Computed values

With OFR2, we obtain for Ga2CaSiN4 (I-42m) a cell volume per atom of 12 A^3/atom.